Calculated properties

## MgCo₂O₄ in P4₁22
Boltzmann equation in r²SCAN results
remark: without scattering by spins
κ_ph anisotropy ratio (max/min, 300 K, r2SCAN-BTE): 1.05
κ_lat along the lowest-conductivity axis (T = 300 K, BTE, r²SCAN): 30.45 W/mK
orientation-averaged phonon thermal conductivity at 300 K from r²SCAN Boltzmann transport calculations: 30.99 W/mK

## CrSiS₃ in P1̄
Boltzmann equation in r²SCAN+rVV10 results
remark: without scattering by spins
κ_ph anisotropy ratio (max/min, 300 K, r2SCAN-BTE): 2.78
κ_lat along the lowest-conductivity axis (T = 300 K, BTE, r²SCAN): 1.38 W/mK
average κ_lat (r2SCAN+vdW, 300 K): 2.9 W/mK

## HfNiSi in Pnma
Boltzmann equation in r²SCAN results
remark: without scattering by electrons; metallic, and in good metals electrons carry most of the heat; the lattice part leaves out scattering by electrons, so may be too high
κ_ph anisotropy ratio (max/min, 300 K, r2SCAN-BTE): 1.36
κ_lat along the lowest-conductivity axis (T = 300 K, BTE, r²SCAN): 13.21 W/mK
r²SCAN-calculated mean κ_ph at 300 K: 16.0 W/mK

## Ca₆FeN₅ in C2
Boltzmann equation in r²SCAN results
remark: without scattering by spins
κ_ph anisotropy ratio (max/min, 300 K, r2SCAN-BTE): 1.60
κ_lat along the lowest-conductivity axis (T = 300 K, BTE, r²SCAN): 1.94 W/mK
orientation-averaged phonon thermal conductivity at 300 K from r²SCAN Boltzmann transport calculations: 2.62 W/mK

## stannite Cu₂CdSiTe₄ in I4̄2m
Boltzmann equation in r²SCAN+rVV10 results
κ_ph anisotropy ratio (max/min, 300 K, r2SCAN-BTE): 1.28
κ_lat along the lowest-conductivity axis (T = 300 K, BTE, r²SCAN): 4.25 W/mK
mode-averaged phonon linewidth normalized by frequency at 300 K in r2SCAN with van der Waals corrections: 1.6 %
orientation-averaged phonon thermal conductivity at 300 K from r²SCAN Boltzmann transport calculations: 5.04 W/mK

## Cs₂Hg₂ZnSnSb₄ in Pmn2₁
Boltzmann equation in r²SCAN results
remark: without scattering by electrons; metallic, and in good metals electrons carry most of the heat; the lattice part leaves out scattering by electrons, so may be too high
κ_ph anisotropy ratio (max/min, 300 K, r2SCAN-BTE): 1.59
κ_lat along the lowest-conductivity axis (T = 300 K, BTE, r²SCAN): 0.45 W/mK
r²SCAN-calculated mean κ_ph at 300 K: 0.54 W/mK

## ordered Zr₀.₅Ti₀.₅RuRhAl in R3̄m
Boltzmann equation in r²SCAN results
remark: without scattering by electrons; metallic, and in good metals electrons carry most of the heat; the lattice part leaves out scattering by electrons, so may be too high
κ_ph anisotropy ratio (max/min, 300 K, r2SCAN-BTE): 1.01
κ_lat along the lowest-conductivity axis (T = 300 K, BTE, r²SCAN): 18.75 W/mK
r²SCAN-calculated mean κ_ph at 300 K: 18.8 W/mK

## SrSnTeO6 in P312
Boltzmann equation in r²SCAN results
κ_ph anisotropy ratio (max/min, 300 K, r2SCAN-BTE): 2.28
κ_lat along the lowest-conductivity axis (T = 300 K, BTE, r²SCAN): 4.36 W/mK
r2SCAN average phonon linewidth-to-frequency ratio at 300 K: 1.0 %
orientation-averaged phonon thermal conductivity at 300 K from r²SCAN Boltzmann transport calculations: 8.09 W/mK

## CaRu₂O₆ in P3̄1m
Boltzmann equation in r²SCAN results
remark: without scattering by spins
κ_ph anisotropy ratio (max/min, 300 K, r2SCAN-BTE): 2.23
κ_lat along the lowest-conductivity axis (T = 300 K, BTE, r²SCAN): 4.73 W/mK
orientation-averaged phonon thermal conductivity at 300 K from r²SCAN Boltzmann transport calculations: 8.60 W/mK

## Ca3CoN3 in P63/m
Boltzmann equation in r²SCAN results
remark: without scattering by spins
κ_ph anisotropy ratio (max/min, 300 K, r2SCAN-BTE): 1.43
κ_lat along the lowest-conductivity axis (T = 300 K, BTE, r²SCAN): 7.37 W/mK
r²SCAN-calculated mean κ_ph at 300 K: 8.44 W/mK

## BaMnAsF in P4/nmm
Boltzmann equation in r²SCAN results
remark: without scattering by spins
κ_ph anisotropy ratio (max/min, 300 K, r2SCAN-BTE): 1.67
κ_lat along the lowest-conductivity axis (T = 300 K, BTE, r²SCAN): 4.15 W/mK
r²SCAN-calculated mean κ_ph at 300 K: 6 W/mK

## ThNiSn in Pnma
Boltzmann equation in r²SCAN results
remark: without scattering by electrons; metallic, and in good metals electrons carry most of the heat; the lattice part leaves out scattering by electrons, so may be too high
κ_ph anisotropy ratio (max/min, 300 K, r2SCAN-BTE): 1.49
κ_lat along the lowest-conductivity axis (T = 300 K, BTE, r²SCAN): 1.20 W/mK
r²SCAN-calculated mean κ_ph at 300 K: 1.45 W/mK

## Cu₃In₂GaSe₆ in C2
Boltzmann equation in r²SCAN results
κ_ph anisotropy ratio (max/min, 300 K, r2SCAN-BTE): 1.07
κ_lat along the lowest-conductivity axis (T = 300 K, BTE, r²SCAN): 5.38 W/mK
mean relative phonon linewidth at 300 K (BTE, r2SCAN): 2.80 %
r²SCAN-calculated mean κ_ph at 300 K: 5.59 W/mK

## Ba₉Cd₄Sb₈Te in Pmc2₁
Boltzmann equation in r²SCAN+rVV10 results
κ_ph anisotropy ratio (max/min, 300 K, r2SCAN-BTE): 2.06
κ_lat along the lowest-conductivity axis (T = 300 K, BTE, r²SCAN): 0.34 W/mK
mode-averaged phonon linewidth normalized by frequency at 300 K in r2SCAN with van der Waals corrections: 3.2 %
orientation-averaged phonon thermal conductivity at 300 K from r²SCAN Boltzmann transport calculations: 0.46 W/mK

## Gd₃InO₆ in R3̄
Boltzmann equation in r²SCAN results
remark: without scattering by spins
κ_ph anisotropy ratio (max/min, 300 K, r2SCAN-BTE): 1.15
κ_lat along the lowest-conductivity axis (T = 300 K, BTE, r²SCAN): 9.68 W/mK
r²SCAN-calculated mean κ_ph at 300 K: 10.6 W/mK

## ordered Mg₀.₂₅Cd₀.₇₅Se in P4̄3m
Boltzmann equation in r²SCAN+rVV10 results
κ_ph anisotropy ratio (max/min, 300 K, r2SCAN-BTE): 1.00
κ_lat along the lowest-conductivity axis (T = 300 K, BTE, r²SCAN): 4.73 W/mK
mode-averaged phonon linewidth normalized by frequency at 300 K in r2SCAN with van der Waals corrections: 1.9 %
orientation-averaged phonon thermal conductivity at 300 K from r²SCAN Boltzmann transport calculations: 4.73 W/mK

## YSc₅N₆ in C2/m
Boltzmann equation in r²SCAN results
κ_ph anisotropy ratio (max/min, 300 K, r2SCAN-BTE): 1.07
κ_lat along the lowest-conductivity axis (T = 300 K, BTE, r²SCAN): 13.89 W/mK
mean relative phonon linewidth at 300 K (BTE, r2SCAN): 1.70 %
orientation-averaged phonon thermal conductivity at 300 K from r²SCAN Boltzmann transport calculations: 14.36 W/mK
direction-averaged κ_L (r2SCAN, 300 K, 50 nm grains): 7.1 W/mK

## NiPtO₃ in R3̄
Boltzmann equation in r²SCAN results
remark: without scattering by spins
κ_ph anisotropy ratio (max/min, 300 K, r2SCAN-BTE): 1.51
κ_lat along the lowest-conductivity axis (T = 300 K, BTE, r²SCAN): 19.32 W/mK
r²SCAN-calculated mean κ_ph at 300 K: 25.9 W/mK

## Ca₃La₇Ce₃N₁₃ in Cm
Boltzmann equation in r²SCAN results
κ_ph anisotropy ratio (max/min, 300 K, r2SCAN-BTE): 1.64
κ_lat along the lowest-conductivity axis (T = 300 K, BTE, r²SCAN): 1.58 W/mK
mean relative phonon linewidth at 300 K (BTE, r2SCAN): 7.05 %
orientation-averaged phonon thermal conductivity at 300 K from r²SCAN Boltzmann transport calculations: 1.98 W/mK

## K3NaGa4O8 in P21
Boltzmann equation in r²SCAN results
κ_ph anisotropy ratio (max/min, 300 K, r2SCAN-BTE): 1.46
κ_lat along the lowest-conductivity axis (T = 300 K, BTE, r²SCAN): 1.43 W/mK
r2SCAN average phonon linewidth-to-frequency ratio at 300 K: 4.5 %
orientation-averaged phonon thermal conductivity at 300 K from r²SCAN Boltzmann transport calculations: 1.79 W/mK

## GdLuO₃ in Ibca
Boltzmann equation in r²SCAN results
remark: without scattering by spins
κ_ph anisotropy ratio (max/min, 300 K, r2SCAN-BTE): 1.03
κ_lat along the lowest-conductivity axis (T = 300 K, BTE, r²SCAN): 10.60 W/mK
r²SCAN-calculated mean κ_ph at 300 K: 10.8 W/mK

## Ag₂AuSn₅P₆ in P3̄m1
Boltzmann equation in r²SCAN results
remark: without scattering by electrons; metallic, and in good metals electrons carry most of the heat; the lattice part leaves out scattering by electrons, so may be too high
κ_ph anisotropy ratio (max/min, 300 K, r2SCAN-BTE): 1.42
κ_lat along the lowest-conductivity axis (T = 300 K, BTE, r²SCAN): 0.70 W/mK
orientation-averaged phonon thermal conductivity at 300 K from r²SCAN Boltzmann transport calculations: 0.90 W/mK

## ordered Ga₀.₅Al₀.₅Sb in P3m1
Boltzmann equation in r²SCAN+rVV10 results
κ_ph anisotropy ratio (max/min, 300 K, r2SCAN-BTE): 1.37
κ_lat along the lowest-conductivity axis (T = 300 K, BTE, r²SCAN): 21.75 W/mK
mean relative phonon linewidth at 300 K (BTE, r2SCAN): 0.36 %
average κ_lat (r2SCAN+vdW, 300 K): 27.2 W/mK

## ZnCo₂Se₄ in P3m1
Boltzmann equation in r²SCAN+rVV10 results
remark: without scattering by electrons or spins; metallic, and in good metals electrons carry most of the heat; the lattice part leaves out scattering by electrons, so may be too high
κ_ph anisotropy ratio (max/min, 300 K, r2SCAN-BTE): 11.95
κ_lat along the lowest-conductivity axis (T = 300 K, BTE, r²SCAN): 0.54 W/mK
orientation-averaged phonon thermal conductivity at 300 K from r²SCAN Boltzmann transport calculations: 4.45 W/mK